Simulation summary

We ran r2SCAN+rVV10 on the ZnIn<sub>2</sub>SnSb<sub>4</sub> (101) surface [I-42m, #121] (outermost layer a half-occupied layer of Zn, subsurface Sb, from the bulk band edges) and found that its CBM depth below vacuum is 4.46 eV.

When the TbCuS<sub>2</sub> (001) surface [P2<sub>1</sub>/c, #14] (outermost layer a half-occupied layer of S, subsurface Cu, from the bulk band edges) is calculated with r²SCAN (remark: 4f levels left out), the CBM depth below vacuum is 3.93 eV.

When the Ag<sub>3</sub>AsSe<sub>3</sub> (11-20) surface [R3c, #161] (outermost layer Se, subsurface a half-occupied layer of As and Ag, from the bulk band edges) is calculated with HSE06, the CBM depth below vacuum is 3.63 eV.

We ran HSE06 on the AlH<sub>2</sub>P<sub>3</sub>O<sub>10</sub>·2H<sub>2</sub>O (100) surface [P2/c, #13] (outermost layer H, subsurface a half-occupied layer of O, H, H, a half-occupied layer of O and P, from the bulk band edges) and found that its CBM depth below vacuum is 0.10 eV.

We ran r²SCAN on the α-sodium thiophosphate (101) surface (outermost layer a half-occupied layer of Na, subsurface Na, from the bulk band edges) and found that its CBM depth below vacuum is 1.79 eV.

When the (100) surface of HgCd2SeS2 [Cmc21] (ending in HgSe over CdS, from the bulk band edges) is calculated with HSE06, the CBM depth below vacuum is 4.88 eV.

We ran r2SCAN+U on the Fe<sub>4</sub>O(PO<sub>4</sub>)<sub>2</sub> (001) surface [P2<sub>1</sub>/c, #14] (outermost layer O, subsurface a half-occupied layer of Fe<sub>2</sub>O<sub>6</sub> and FeP, from the bulk band edges) and found that its CBM depth below vacuum is 3.39 eV.

We ran HSE06 on the Ba<sub>2</sub>BiInSe<sub>5</sub> (010) surface [Cmc2<sub>1</sub>, #36] (outermost layer Se, subsurface Se, from the bulk band edges) and found that its CBM depth below vacuum is 4.34 eV.

We ran HSE06 on the (011) face of Ag<sub>2</sub>VO(P<sub>2</sub>O<sub>7</sub>) [P2<sub>1</sub>/c, #14] (outermost layer Ag (out of Ag<sub>2</sub>O), subsurface a half-occupied layer of O, a half-occupied layer of O, AgO (out of Ag<sub>2</sub>O) and O, from the bulk band edges) and found that its CBM depth below vacuum is 3.50 eV.

We ran r²SCAN on the CaCuO<sub>2</sub> (111) surface [Cmmm, #65] (outermost layer O, subsurface O and CaCu, from the bulk band edges) and found that its CBM depth below vacuum is 4.45 eV.

We ran r²SCAN on the calcium carbide (001) surface [I4/mmm, #139] (outermost layer C, subsurface Ca, from the bulk band edges) and found that its CBM depth below vacuum is 4.55 eV.

We ran HSE06 on the (111) surface of FeAl3 [P42/mnm] (ending in 2 Al over Fe, from the bulk band edges) and found that its CBM depth below vacuum is 3.82 eV.

When the β-silicon nitride (10-10) surface (outermost layer Si, subsurface N, from the bulk band edges) is calculated with HSE06, the CBM depth below vacuum is 1.16 eV. When Si3N4 (amorphous) is measured, the electron affinity is 2 eV.

When the C<sub>24</sub>H<sub>22</sub>Na<sub>2</sub>O<sub>12</sub>P<sub>4</sub> (001) surface [P-1, #2] (outermost layer Na, subsurface O, from the bulk band edges) is calculated with HSE06, the CBM depth below vacuum is 2.33 eV.

When the (100) surface of SnWO4 [Pnna] (ending in 2 O over 2 O and W, from the bulk band edges) is calculated with HSE06, the CBM depth below vacuum is 4.13 eV.

We ran r²SCAN on the (100) surface of Rb2BeF4 [Pnma] (ending in Rb over F, from the bulk band edges) and found that its CBM depth below vacuum is -0.63 eV.

When the (111) surface of Mg3ZnO4 [P4/mmm] (ending in half a plane of ZnO over MgO, from the bulk band edges) is calculated with HSE06, the CBM depth below vacuum is 1.06 eV.

We ran HSE06 on the Li<sub>8</sub>TaNb<sub>7</sub>O<sub>24</sub> (11-20) surface [R3, #146] (outermost layer a half-occupied layer of O, subsurface a half-occupied layer of O and 2 O, from the bulk band edges) and found that its CBM depth below vacuum is 4.19 eV.

We ran HSE06 on the chalcopyrite cadmium tin phosphide (110) surface (outermost layer CdSnP<sub>2</sub>, subsurface CdSnP<sub>2</sub>, from the bulk band edges) and found that its CBM depth below vacuum is 4.34 eV. Measurements on CdSnP2 (chalcopyrite, I-42d) find an electron affinity of 4.41 eV.

We ran HSE06 on the (11-1) surface of Ba3Se4I2 [C2/c] (ending in I over Se, from the bulk band edges) and found that its CBM depth below vacuum is 2.57 eV.

When the weberite-type Gd<sub>3</sub>NbO<sub>7</sub> (110) surface [Cmcm, #63] (outermost layer a half-occupied layer of O, subsurface 3 O, from the bulk band edges) is calculated with HSE06, the CBM depth below vacuum is 3.22 eV.

When the Hf<sub>7</sub>ZrO<sub>16</sub> (001) surface [P-1, #2] (outermost layer 2 O, subsurface 2 Hf, 2 O, 2 O, 2 Hf, 2 O, 2 O and 2 Hf, from the bulk band edges) is calculated with r²SCAN, the CBM depth below vacuum is 2.42 eV.

We ran HSE06 on the Ba<sub>4</sub>CaS<sub>5</sub> (10-17) surface [R-3m, #166] (outermost layer a half-occupied layer of Ca, subsurface S, from the bulk band edges) and found that its CBM depth below vacuum is 1.74 eV.

When the (103) surface of Ge4SeS3 [Pm] (ending in S (out of GeSeS) over Ge, Ge, half a plane of S and GeSeS, from the bulk band edges) is calculated with HSE06, the CBM depth below vacuum is 3.95 eV.

When the BaFe<sub>2</sub>(SeO<sub>3</sub>)<sub>4</sub> (10-2) surface [P2/c, #13] (outermost layer a half-occupied layer of Fe, subsurface Se, from the bulk band edges) is calculated with r2SCAN+U, the CBM depth below vacuum is 3.84 eV.

We ran HSE06 on the AgSbTeO<sub>6</sub> (10-12) surface [P-31c, #163] (outermost layer 2 O, subsurface 2 O and SbTe, from the bulk band edges) and found that its CBM depth below vacuum is 5.81 eV.

We ran HSE06 on the C<sub>14</sub>H<sub>10</sub>HgN<sub>6</sub>S<sub>2</sub> (20-1) surface [C2/c, #15] (outermost layer CNS (out of CHNS), subsurface H (out of CH<sub>2</sub>), H (out of CH), a half-occupied layer of C, a half-occupied layer of C, Hg, HN, a half-occupied layer of C, a half-occupied layer of C, CHNS, C (out of CH), CH (out of CH<sub>2</sub>) and 2 N, from the bulk band edges) and found that its CBM depth below vacuum is 4.06 eV.

We ran HSE06 on the (110) surface of AgBiZrS4 [Imma] (ending in half a plane of Ag over S, from the bulk band edges) and found that its CBM depth below vacuum is 4.31 eV.

We ran r2SCAN+rVV10 on the Sn(SCN)F (011) surface [Pnma, #62] (outermost layer Sn, subsurface NF, from the bulk band edges) and found that its CBM depth below vacuum is 2.55 eV.

We ran HSE06 on the Sc<sub>7</sub>BCl<sub>12</sub> (11-20) surface [R3, #146] (outermost layer Cl, subsurface Cl, Cl and Sc, from the bulk band edges) and found that its CBM depth below vacuum is 3.44 eV.

When the (10-11) surface of BaGa4O7 [P63/m] (ending in O over O and Ga, from the bulk band edges) is calculated with HSE06, the CBM depth below vacuum is 2.64 eV.

We ran HSE06 on the Na<sub>2</sub>Mn(SO<sub>4</sub>)<sub>2</sub> (11-1) surface [C2/c, #15] (outermost layer Na, subsurface O, O and SO<sub>2</sub>, from the bulk band edges) and found that its CBM depth below vacuum is 0.51 eV.